Calculated properties

crystal & space group & case & method & remark & E$_{vac}$ − E$_{CBM}$ [eV] & lab value \\
\hline
NaNpCO$_{5}$(100) slab & Pmn2$_{1}$ & 9.7 Å thick & HISS & - & 2.11 & - \\
WMoS$_{2}$Te$_{2}$ & - & atomically thin sheet & DFT-PBEsol & doubtful & 3.27 & - \\
ordered Hg$_{0.5}$Zn$_{0.5}$S(010) slab & Cm & 5.9 Å thick & hybrid DFT (HSE06) & - & 3.95 & - \\
KAsF$_{6}$(010) slab & C2/m & 7.7 Å thick & r2SCAN+D4 & - & 3.32 & - \\
NaRaIrH$_{6}$(110) slab & F-43m & 11.2 Å thick & DFT (r2SCAN) & - & 1.09 & - \\
Rb$_{2}$AgNbS$_{4}$(010) slab & Fddd & 13.5 Å thick & DFT (r2SCAN) & - & 3.09 & - \\
Sn$_{2}$WMo$_{2}$S$_{10}$ & Cm & atomically thin sheet, layer count 2 & r2SCAN+D3(BJ) & - & 5.49 & - \\
LaAs2 & P21/c & (001) surface, 20.3 Å film & HISS+SOC & - & 3.24 & - \\
ordered GaP$_{0.75}$Sb$_{0.25}$(100) slab & I-42m & 14.0 Å thick & hybrid DFT (HSE06) & - & 4.36 & - \\
NaBi$_{2}$NbO$_{6}$(010) slab & P2$_{1}$/c & 9.1 Å thick & DFT (r2SCAN) & - & 3.08 & - \\
BiNbO$_{4}$(110) slab & Cmc2$_{1}$ & 3.8 Å thick & hybrid DFT (HSE06) & - & 3.50 & - \\
GaTaO$_{4}$(100) slab & C2/m & 6.0 Å thick & HSE03 & - & 2.59 & - \\
Hf$_{3}$S$_{4}$SeTe & Cm & atomically thin sheet, layer count 2 & r2SCAN+D3(BJ)-ATM & - & 4.95 & - \\
Ca$_{2}$Ti$_{3}$O$_{8}$(110) slab & C2/m & 5.2 Å thick & hybrid DFT (HSE06) & - & 3.04 & - \\
Mo2Te2SeS & - & sheet & WC & doubtful & 3.83 & - \\
PbSnO$_{3}$(11-20) slab & R-3c & 8.7 Å thick & DFT-PBEsol & - & 4.38 & - \\
SrAuP(11-20) slab & P-6m2 & 8.5 Å thick & DFT (r2SCAN) & - & 3.09 & - \\
PdCl$_{2}$ & - & neutral Cl vacancy (V$_\text{Cl}$) in a sheet, supercell of 36 atoms & HISS & - & 5.12 & - \\
Cs2LiSb & Cmcm & (010) surface, 8.7 Å film & HISS & - & 0.94 & - \\
ordered ZnS$_{0.8}$Te$_{0.2}$(100) slab & I-4 & 4.3 Å thick & PBEsol+D3 & - & 3.39 & - \\
HgZn3Se4 & P3m1 & (11-20) surface, 6.1 Å film & DFT (r2SCAN) & - & 3.88 & - \\
monoclinic Cd3SSeTe & Cc & (010) facet, 3.8 Å thick layer & EV93 & - & 3.13 & - \\
GeSbTe$_{3}$ & R-3 & atomically thin sheet, layer count 2 & HISS & - & 4.10 & - \\
B$_{5}$P$_{2}$AsSb$_{2}$(11-20) slab & R3m & 3.4 Å thick & hybrid DFT (HSE06) & - & 3.86 & - \\
ordered In$_{0.875}$Ga$_{0.125}$Se & R3m & atomically thin sheet, number of layers: 1 & rVV10 & - & 4.78 & - \\
alpha-Ga$_{2}$O$_{3}$(0001) slab & - & 4.5 Å thick & DFT (LDA) & - & 4.17 & Ga2O3 (C2/m): electron affinity 4 eV (approximate) \\
MgCdZn$_{3}$Te$_{5}$ & - & (010) slab, about 9 Å thick, orientation given in the ordered crystal's axes, with selenium in place of the outermost tellurium & HISS & - & 3.41 & - \\
K$_{2}$NaNbSe$_{4}$(100) slab & I-42m & 12.0 Å thick & TASK & - & 3.43 & - \\
Ba$_{3}$MgGe$_{2}$(010) slab & Ibam & 15.3 Å thick & DFT (LDA) & - & 1.04 & - \\
ordered Sn$_{0.5}$Ge$_{0.5}$Se$_{2}$ & C2/c & atomically thin sheet, layer count 2 & r2SCAN+D3(BJ) & - & 5.57 & - \\
KBH4 & P42/nmc & (100) surface, 9.3 Å film & HISS & - & 0.85 & - \\
K$_{2}$CdSnS$_{4}$(100) slab & I-42m & 15.4 Å thick & DFT (LDA) & - & 4.09 & - \\